orthorhombic ordered Cd0.5Zn0.5O(010) surface (space group Pmc21) (film thickness 6.0 Å) was studied in PBEsol, where its avg. NN distance rNN equals 1.964 angstrom, its separation of the film's two opposite outermost atomic planes equals 4.204 angstrom and its minimum distance between any two atoms equals 1.883 angstrom.
Within LDA, Se5S4 (space group P1) (remark: doubtful: it includes the strain energy of another functional's geometry) is found to have a formation energy from the elements of 0.0 eV/atom.